When the ordered In0.5Al0.5As0.5Sb0.5 (11-20) surface (R3m, rhombohedral) (film 8.6 angstroms in thickness) is calculated with DFT (PBEsol), the EA is 4.08 eV. When the point defect H_i⁰ in Ti2C (Fd-3m, cubic) (C-rich case, periodic cell with 24 atoms) is calculated with DFT (PBE) (remark: doubtful: it includes the strain energy of another functional's geometry), the defect formation energy is -0.95 eV. We ran DFT-LDA on the (0001) surface of hcp Ru (P63/mmc) (4.3 Å film) and found that its work function Φ is 5.38 eV. Experimentally, the (0001) surface of Ru (P63/mmc) has a work function of 5.52 eV (single crystal, (0001) face, photoemission). When the C49-TiSi2 (0 0 1) surface (film 5.3 angstroms in thickness) is calculated with rSCAN (remark: doubtful: it includes the strain energy of another functional's geometry), the surface energy per unit area is 1.78 J m⁻². We ran DFT (PBE) on tetragonal BaWO4 and found that its computed max. energy gap near EF is 4.678 eV and its computed HOMO-LUMO energy gap ΔEHL is 4.678 eV. When Zr8C3N5 (Cmm2, orthorhombic) is calculated with DFT (PBEsol), the electronic density of states near the Fermi level (within about 0.4 eV) is 0.264 states/eV per atom. We ran r2SCAN meta-GGA on the (100) surface of In2O3 (C2/m) (11.6 Å film) and found that its VBM depth below vacuum is 6.54 eV. As measured, In2O3 (Ia-3) has an ionisation energy of 8.15 eV. When a 2D form of Sb3GaSe4Te2 (Cm, monoclinic) (2 monolayers) is calculated with r2SCAN+D3(BJ) (remark: doubtful), the EA is 4.57 eV. We ran HSE06 hybrid DFT on a (11-20) film of LiPt (about 8 Å thick) (remark: doubtful: this k-mesh is coarse for a metal) and found that its work function Φ is 3.98 eV. When a sheet of Hf2N2ClBr (R3m) (2 layers) is calculated with DFT-LDA (remark: doubtful), the VBM depth below vacuum is 5.95 eV. We ran DFT (PBEsol) on the point defect Hg_Al in MgInAlO4 (R3m, rhombohedral) (1 of 4 replaced) and found that its length of lattice vector a is 3.355 Å, its average of the 5 shortest interatomic distances from the doping site is 2.145 Å and its volume change per atom is 4.347 %. When the point defect Hg_Se⁰ in zinc-blende HgSe (F-43m, cubic) (Hg-rich case, periodic cell with 32 atoms) is calculated with r2SCAN+rVV10 (remark: doubtful: it includes the strain energy of another functional's geometry), the defect formation energy is 1.85 eV. We ran DFT (PBE) on the ScTaC2 (11-20) surface (R-3m, rhombohedral) (film 6.3 angstroms in thickness) and found that its electronic density of states near the Fermi level (within about 0.2 eV) is 0.189 states/eV per atom. We ran EAM (force field) on Co2NiCu (Pmm2, orthorhombic) and found that its VRH shear modulus G is 67.06 GPa, its VRH-averaged elastic modulus E is 177.2 GPa and its Hill-averaged Poisson ratio is 0.321. When the CrSe (11-20) surface (P6_3/mmc, hexagonal) (film 5.5 angstroms in thickness) is calculated with PET-OMat-S (machine-learned potential) (remark: not the ground state), the surface energy per unit area is 0.50 J m⁻². We ran MACE-MPA-0 (machine-learned potential) on the point defect Al_i⁰ in S-phase MgCuAl2 (supercell size: 32 atoms, reference: pure elements) and found that its defect formation energy is 1.76 eV. When the point defect Bi_Mo in NbMoS4 (P-6m2, hexagonal) (1 of 4 replaced) is calculated with optB88-vdW (remark: doubtful: it includes the strain energy of another functional's geometry), the substitution energy is 5.23 eV. We ran PBE+D3 on the point defect Al_Zn in a sheet of ZnIn2S4 (biaxially strained in plane by +1.2%, doped at 1 in 4) and found that its computed max. energy gap near EF is 0.519 eV and its computed HOMO-LUMO energy gap ΔEHL is 0.000 eV. When the (100) surface of LaIr2Si2 (I4/mmm) (8.3 Å film) is calculated with PET-OMat-S (machine-learned potential), the surface energy per unit area is 1.55 J m⁻². We ran WC on the point defect Si_As (site 2 of 3) in W2As3 (C2/m, monoclinic) (16.7% Si doping) and found that its electronic density of states near the Fermi level (within about 0.4 eV) is 0.422 states/eV per atom. When the point defect C_N (site 2 of 3) in HfZrTiN3 (C2, monoclinic) (1 of 15 replaced) is calculated with DFT (PBEsol), the length of lattice vector a is 5.449 Å, the lattice constant b is 9.415 Å, the c is 3.140 Å, the average of the 6 shortest interatomic distances from the doping site is 2.204 Å and the volume change per atom is 0.525 %. When the bcc Fe (0 0 1) surface (Im-3m, cubic) (film 9.9 angstroms in thickness) is calculated with DFT (PBE), the avg. NN distance rNN is 2.441 Å, the height difference between the highest and lowest nuclei in the film is 8.515 Å and the min. internuclear distance is 2.432 Å. When Zr2TaSi9C12 (P31m, trigonal) is calculated with DFT (PBEsol), the density is 4.526 g cm⁻³, the avg. NN distance rNN is 1.925 Å, the length of lattice vector a is 5.510 Å, the c is 10.61 Å, the average distance between Ta and its 4 nearest neighbours is 2.040 Å and the average distance between Zr and its 4 nearest neighbours is 2.129 Å. We ran DFT (PBEsol) on the point defect S_N in Zr2CN (P4/mmm, tetragonal) (1 of 8 replaced) and found that its length of lattice vector a is 3.294 Å, its c is 4.643 Å, its average of the 6 shortest interatomic distances from the doping site is 2.475 Å and its volume change per atom is 2.774 %. We ran r2SCAN meta-GGA on the point defect V_Rb⁰ in hexagonal perovskite RbNiCl3 (supercell size: 30 atoms, reference: pure elements) (remark: doubtful: it includes the strain energy of another functional's geometry) and found that its defect formation energy is 5.17 eV. We ran DFT (PBEsol) on Ni2CuSn (Ama2) and found that its heat of formation is -0.15 eV/atom. We ran DFT (PBEsol) on the CdHgZnS3 (11-20) surface (P3m1, trigonal) (film 6.0 angstroms in thickness) and found that its computed minimum vertical band gap is 1.569 eV. When a (001)-oriented film of MgO (approximately 8 Å thick) is calculated with HSE06@PBE, the VBM depth below vacuum is 6.51 eV. We ran GLLB-SC on a 2D form of SnPtS4 (P2/m, monoclinic) (1-layer-thick film) and found that its computed minimum vertical band gap is 2.548 eV. We ran DFT (PBE) on the ordered Hf0.5Zr0.5O2 (0 1 0) surface (Pmmn, orthorhombic) (film 3.6 angstroms in thickness) and found that its EA is 2.53 eV. We ran DFT (PBEsol) on GaAlO3 (R3, rhombohedral) and found that its length of lattice vector a is 4.899 Å and its c is 13.81 Å. When the point defect V_Si⁰ (site 1 of 3) in ordered Ge0.75Si0.25 (P3m1, trigonal) (Si-rich case, periodic cell with 36 atoms) is calculated with PET-OMat-S (machine-learned potential), the defect formation energy is 2.48 eV.